Q: What does HSE06+D3 give for HfMoO5 (space group P21/c)?
A: The calculated band gap is 4.0 eV.

Task: estimate the HSE result for Rb₂BeC₁₇ (space group P6̄2m, no. 189).
Answer: calculated band gap 0.7 eV